We ran DFT (LDA) on KRbCo4Se4 (space group #65) (remark: doubtful: it includes the strain energy of another functional's geometry) and found that its energy of mixing from RbCo2Se2 and KCo2Se2 in the I4/mmm structure is 3.285 meV/atom.